DFT results

Compound, Symmetry, System, Method, Remark, net magnetic moment μ [μ_B/atom]
MnRh2Ga, I4/mmm, -, DFT-PBEsol, -, 1.02
RbK2CoF5, P4/mbm, -, DFT (r2SCAN), -, 0.33
Mn2C, Pnnm, spins parallel, hybrid DFT (HSE06), -, 1.79
AuCeGe, "P6₃mc, #186", -2.4% biaxial strain in the (11-20) plane, DFT (r2SCAN), -, 0.33
C₄H₁₂Br₄CuN₂, "C2/c, #15", -, r2SCAN+D4, -, 0.04
OsNa₂Cl₆, "R3̄, #148", -1.5% biaxial strain in the (0001) plane, DFT-PBEsol, -, 0.22
MnMg₆As₂, "P6̄2m, #189", -, PBEsol+SOC, -, 0.40
FeMnSe₂, "P4̄m2, #115", +1.5% uniaxial strain along [001], TM, -, 0.92
Ni2MnTaO6, R3, -, AM05, -, 0.40
Fe3Ni5, P4/mmm, -, optB88-vdW+SOC, -, 1.32
GdAu2Pb, Fm-3m, -, DFT-PBEsol, -, 1.74
InRh₂Pu₂, "P4/mbm, #127", -, PBEsol+D3(BJ), -, 1.96
InMn₂, "Cmcm, #63", -, DFT (LDA), not the ground state, 1.85
VSi4C4Sn, Cm, -, rMS-RPBEl, -, 0.10
Mn₁₂Si₅, "R32, #155", -, DFT (r2SCAN), doubtful, 1.14
MnPbNa₂P₂O₈, "P3̄m1, #164", -, r2SCAN50, -, 0.36